First-principles data

## (101) symmetric tilt boundary with tilt axis [010] in C11b MoSi2
r²SCAN + Landauer transport results
remark: this method missed its lab check on pure metals' clean boundaries; sensitive to the cell, as the crystal has few channels; may not be converged
AR: 3.01 fΩ m²
electron reflection coefficient R (mean): 27.5 %
specific Landauer conductance (per unit area): 0.09152 ×10¹⁵ S/m²

## Σ83 (119)[1-10] symmetric tilt grain boundary in rock-salt ZrN
r²SCAN + Landauer transport results
remark: this method missed its lab check on pure metals' clean boundaries; may not be converged
AR: 1.68 fΩ m²
electron reflection coefficient R (mean): 64.2 %
specific Landauer conductance (per unit area): 0.3817 ×10¹⁵ S/m²

## asymmetric 48.2° grain boundary (5 -7 1)/(-1 -1 1) (Σ15) in fcc Rh
LAK + Landauer transport results
remark: the same calculation in r2SCAN missed its lab check; a lower structure may exist
AR: 0.420 fΩ m²
mean electron reflection probability for incidence from the (5 -7 1) grain: 50.3 %
mean electron reflection probability for incidence from the (-1 -1 1) grain: 47.8 %
specific Landauer conductance (per unit area): 1.168 ×10¹⁵ S/m²

## Σ21 (4-21)[11-2] symmetric tilt grain boundary in fcc Ir
PBEsol + Landauer transport results
remark: the same calculation in r2SCAN missed its lab check
AR: 0.580 fΩ m²
electron reflection coefficient R (mean): 54.3 %
specific Landauer conductance (per unit area): 0.9355 ×10¹⁵ S/m²

## Σ11 (441)/(-2-25)[1-10] asymmetric tilt grain boundary in CsCl-type NiAl
LAK + Landauer transport results
remark: the same calculation in r2SCAN missed its lab check on pure metals' clean boundaries
AR: 0.787 fΩ m²
mean electron reflection probability for incidence from the (441) grain: 45.2 %
mean electron reflection probability for incidence from the (-2-25) grain: 44.5 %
specific Landauer conductance (per unit area): 0.5700 ×10¹⁵ S/m²

## the Σ51 (1 1 10)[1-10] symmetric tilt grain boundary in bcc Ta
PBEsol + spin-orbit coupling + Landauer transport results
remark: the same calculation in r2SCAN missed its lab check
AR: 0.555 fΩ m²
electron reflection coefficient R (mean): 50.0 %
specific Landauer conductance (per unit area): 0.9019 ×10¹⁵ S/m²

## the bcc Mo(110) / B20 PtAl(001) junction, listed from the bottom up, matched at 20:6 surface cells, strained by up to 1%, each crystal's close-packed rows turned from the last one's by 6°
r²SCAN + Landauer transport results
remark: this method missed its lab check on sharp joins of pure metals; an idealized interface
AR: 6.64 fΩ m²
mean electron reflection probability for incidence from the lower Mo: 90.8 %
R̄ (incident from the upper PtAl): 48.4 %
specific Landauer conductance (per unit area): 0.1048 ×10¹⁵ S/m²

## the bcc W(110) / δ-Ni2Si(010) junction, listed from the bottom up, matched at 9:2 surface cells, strained by up to 2.1%, each crystal's close-packed rows turned from the last one's by 6°
PBEsol + spin-orbit coupling + Landauer transport results
remark: the same calculation in r2SCAN missed its lab check on sharp joins of pure metals; an idealized interface
AR: 2.62 fΩ m²
mean electron reflection probability for incidence from the lower W: 65.2 %
R̄ (incident from the upper Ni2Si): 64.8 %
specific Landauer conductance (per unit area): 0.2477 ×10¹⁵ S/m²

## fcc Ir(111) / 4 atomic planes of CsCl-type RuAl(110) / fcc Ir(111) junction, listed from the bottom up, matched at 15:8:15 surface cells, strained by up to 2.2%, close-packed rows parallel, the two leads twinned
PBEsol + spin-orbit coupling + Landauer transport results
remark: the same calculation in r2SCAN missed its lab check on sharp joins of pure metals; an idealized interface
AR: 1.99 fΩ m²
electron reflection coefficient R (mean): 78.1 %
specific Landauer conductance (per unit area): 0.3925 ×10¹⁵ S/m²

## Σ3 (22-1)/(001)[1-10] asymmetric tilt grain boundary in L12 Al3Sc
PBEsol + Landauer transport results
remark: the same calculation in r2SCAN missed its lab check on pure metals' clean boundaries
AR: 1.39 fΩ m²
mean electron reflection probability for incidence from the (22-1) grain: 43.1 %
mean electron reflection probability for incidence from the (001) grain: 45.2 %
specific Landauer conductance (per unit area): 0.3186 ×10¹⁵ S/m²

## Σ13 (320)[001] symmetric tilt grain boundary in rock-salt TaC
PBEsol + Landauer transport results
remark: the same calculation in r2SCAN missed its lab check on pure metals' clean boundaries
AR: 1.36 fΩ m²
electron reflection coefficient R (mean): 59.1 %
specific Landauer conductance (per unit area): 0.4348 ×10¹⁵ S/m²

## bcc Mo(110) / D513 Ni2Al3(11-20) junction, listed from the bottom up, matched at 9:2 surface cells, strained by up to 1.9%, each crystal's close-packed rows turned from the last one's by 12°
LAK + Landauer transport results
remark: the same calculation in r2SCAN missed its lab check on sharp joins of pure metals; an idealized interface
AR: 2.28 fΩ m²
mean electron reflection probability for incidence from the lower Mo: 74.5 %
R̄ (incident from the upper Ni2Al3): 51.1 %
specific Landauer conductance (per unit area): 0.2757 ×10¹⁵ S/m²